First-principles data

Cd3Mn3Se4Te2 [P3m1] by PBEsol (remark: not the ground state) => energy of formation -0.27 eV/atom
SnGeBi2Te5 [R3m], ε_[1-100] = +2.4%, uniaxial by rVV10 => volume 35.0 Å³/atom